## AlH2(N(CH3)2) adsorbed on W(110)
detailed balance with unit sticking on RPBE//rev-vdW-DF2 results
remark: the same calculation in rev-vdW-DF2 missed its lab check on binding energies
log10 of the desorption rate constant in s⁻¹ (200 °C): -5.0
log10 of the desorption rate constant in s⁻¹ (300 °C): -0.9
log10 of the desorption rate constant in s⁻¹ (400 °C): 1.9

## aqueous cleavage of the B-N bond of B(OH)2-NHBH2 (a cluster model of boron nitride) by HF, 3 additional explicit H₂O, etchant at 1 mol L⁻¹, associative reaction path
LC-ωPBE-D3(BJ)/SMD//B3LYP-D4 results
remark: this method missed its lab check; the change with temperature is unreliable
log10 of the Eyring rate per bond in s⁻¹ (80 °C, 1 mol/L of etchant): 1.7

## argutite (germanium dioxide), vacancy on the oxygen sublattice complexed with substitutional silicon on the germanium site, charge 0, atom: Ge with 5 O at 1.90 to 1.95 Å, 1.7 Å from the defect
PBEsol ΔSCF on r2SCAN geometries results
remark: such values missed their lab check
core-level Ge 2p binding-energy shift (relative to the perfect crystal): -0.78 eV

## isolated neutral S–Lu diatomic system, energies in the center-of-mass system, collision at zero impact parameter, lowest state found
scalar-relativistic Hartree-Fock results
remark: not checked against measurements
distance of closest approach (at 1 eV): 1.808 Å
distance of closest approach (at 3 eV): 1.739 Å
distance of closest approach (at 10 eV): 1.581 Å
distance of closest approach (at 30 eV): 1.344 Å
distance of closest approach (at 100 eV): 1.053 Å
distance of closest approach (at 300 eV): 0.810 Å

## gaseous WF5(OiPr), name: pentafluoro(isopropoxo)tungsten
ωB97X-D3(BJ) results
shortest W-F distance (center to ligand): 1.847 Å
longest W-F distance (center to ligand): 1.857 Å
W-O distance: 1.803 Å
smallest F-W-F angle: 86 degrees
largest F-W-F angle: 178 degrees
smallest F-W-O angle: 88 degrees

## reaction SnFCl(g) + e⁻ → SnCl(g) + F⁻(g)
r2SCAN-D4//ωB97X-D3(BJ) results
remark: not checked against measurements
thermochemical threshold energy at 0 K: 1.83 eV

## IrAl in #221, unsupported nanowire of diameter 1.21 nm with its axis along [110], made, wire stoichiometry Al₁₈Ir₁₈, 36 atoms in the 1D unit cell, temperature 300 K, axial current flow
r2SCAN meta-GGA results
remark: not checked against measurements; magnetic here, unlike the bulk, perhaps spuriously; functionals differ widely on its moments
ballistic conductance (Fermi level shifted by -0.2 eV): 8.24 G₀
ballistic conductance (Fermi level shifted by -0.1 eV): 8.95 G₀
ballistic conductance (Fermi level shifted by +0.1 eV): 7.73 G₀
ballistic conductance (Fermi level shifted by +0.2 eV): 8.17 G₀

## the gas-phase dissociative ionization e⁻ + c-C4F6 → C4F5⁺ (SMILES F[C]1C(F)=C(F)C1(F)F) + F + 2 e⁻, parent molecule: hexafluorocyclobutene
PBE0-D3(BJ)//ωB97X-D3(BJ) results
thermochemical threshold energy at 0 K: 12.90 eV